crystal & system & method & remark & a-axis soft-mode frequency [cm⁻¹] & soft-mode frequency along the b axis [cm⁻¹] & soft-mode frequency along the c axis [cm⁻¹] & soft-mode fraction of the ionic dielectric constant along a & soft-mode dielectric strength normalised to the sum over all polar phonons (E ∥ b) & relative weight of the soft mode in the phonon part of the permittivity (E ∥ c) \\
\hline
rutile TiO2 & (110) film clamped to the lattice of MoO2, space group Imma, the ideal rutile cell's axes a ≤ b & r2SCAN+rVV10 & this method missed its lab check; r2SCAN+rVV10 missed a lab check of how strain shifts anatase's soft mode; undoped rutile TiO2 comes out much too soft & 188 & 188 & 143 & 0.46 & 0.46 & 0.14 \\
TiO$_2$ (anatase) & (001) film coherently strained by 0% in plane, I41/amd, crystal frame of undistorted anatase with a ≤ b & PBEsol & the same calculation in r2SCAN+rVV10 missed its lab check; r2SCAN+rVV10 missed a lab check of how strain shifts anatase's soft mode & 226 & 226 & 326 & 0.82 & 0.82 & 1 \\
Ruddlesden-Popper Sr$_2$TiO$_4$ with 1 Ti replaced by Sn per 4 formula units & stress-free P4/m structure, axes of the undistorted Ruddlesden-Popper cell, a ≤ b & PBEsol & the same calculation in r2SCAN+rVV10 missed its lab check & 62 & 62 & 208 & 0.30 & 0.30 & 0.26 \\
8-formula-unit anatase TiO$_2$ cell containing 2 substitutional Sc_Ti and 2 interstitial Li_i & lowest-energy configuration found, relaxed to zero stress, space group C2/m, parent anatase axes with a ≤ b & LDA & the same calculation in r2SCAN+rVV10 missed its lab check; functionals give different space groups & 81 & 103 & 355 & 0.11 & 0.83 & 0.35 \\
TiO$_2$ in the rutile structure with Al on 1 of the Ti sites and F on 1 of the O sites in 8 formula units & most stable configuration found, (110)-oriented film coherently strained on RuO$_2$, Cm symmetry, ideal rutile axes with a ≤ b & PBEsol & the same calculation in r2SCAN+rVV10 missed its lab check; the cell is polar, so this may be a frozen ferroelectric's response; r2SCAN+rVV10 missed a lab check of how strain shifts anatase's soft mode; undoped rutile TiO2 comes out much too soft & 59 & 59 & 59 & 0.25 & 0.25 & 0.15 \\
Sr-doped rock-salt MgO (8 Sr replacing Mg in 16 formula units) & SG P1, 1 SQS cell, unstressed, pc axes a ≤ b ≤ c & PBEsol & the same calculation in r2SCAN+rVV10 missed its lab check & 216 & 168 & 309 & 0.12 & 0.10 & 0.07 \\
rutile TiO2 with 1 C for Ti in 8 formula units & stress-free, space group Cm, the ideal rutile cell's axes a ≤ b & PBEsol & the same calculation in r2SCAN+rVV10 missed its lab check; the cell is polar, so this may be a frozen ferroelectric's response; undoped rutile TiO2 comes out much too soft & 93 & 130 & 96 & 0.34 & 0.26 & 0.48 \\
perovskite-type SrTiO$_3$ & film orientation: (110), biaxial strain: -0.5%, SG: P1, axes: pseudocubic, a ≤ b & PBEsol & the same calculation in r2SCAN+rVV10 missed its lab check; functionals disagree on whether it's polar; the cell is polar, so this may be a frozen ferroelectric's response; its symmetry isn't settled; r2SCAN+rVV10 missed a lab check of how strain shifts anatase's soft mode; omits the quantum motion that keeps real SrTiO3 non-polar & 23 & 23 & 36 & 0.58 & 0.58 & 0.36 \\
rutile TiO2 with 2 Al for Ti and 1 O vacancy in 16 formula units & lowest arrangement found, (001) film clamped to the lattice of RuO2, space group Cm, the ideal rutile cell's axes a ≤ b & PBEsol & the same calculation in r2SCAN+rVV10 missed its lab check; the rutile cell can't hold a distortion that may lower it; functionals disagree on whether it's polar; the cell is polar, so this may be a frozen ferroelectric's response; r2SCAN+rVV10 missed a lab check of how strain shifts anatase's soft mode; undoped rutile TiO2 comes out much too soft & 82 & 82 & 20 & 0.32 & 0.32 & 0.93 \\
perovskite-type SrZrO$_3$ & biaxially strained (111) film, ε = +2%, space group P21/c, pseudo-cubic frame with a ≤ b ≤ c & PBEsol & the same calculation in r2SCAN+rVV10 missed its lab check; r2SCAN+rVV10 missed a lab check of how strain shifts anatase's soft mode & 131 & 131 & 107 & 0.14 & 0.14 & 0.40 \\
8-formula-unit CaTiO$_3$ perovskite supercell with 6 Zr substituted for Ti & SG P21, 1 SQS cell, unstressed, pc axes a ≤ b ≤ c & LDA & the same calculation in r2SCAN+rVV10 missed its lab check; the cell is polar, so this may be a frozen ferroelectric's response & 197 & 121 & 72 & 0.30 & 0.10 & 0.14 \\
rocksalt-structured MgO & commensurate (001) film on NbN, space group I4/mmm, indexed on the pseudocubic cell with a ≤ b & PBEsol & the same calculation in r2SCAN+rVV10 missed its lab check; r2SCAN+rVV10 missed a lab check of how strain shifts anatase's soft mode & 264 & 264 & 476 & 1 & 1 & 1 \\